DFT results

Calculations on atomic H adsorbed on Co/Si-terminated CoSi(100) precovered with 2.6 acac per nm² (1.56 nm² cell, acac: acetylacetonate) with rev-vdW-DF2 yield a shortest bond from adsorbate H to surface Co of 1.62 Å.
With rev-vdW-DF2, we obtain for atomic H adsorbed on Al/Co-terminated CoAl(110) precovered with 5.5 AlCl per nm² (0.91 nm² cell) a shortest bond from adsorbate H to surface Co of 1.70 Å.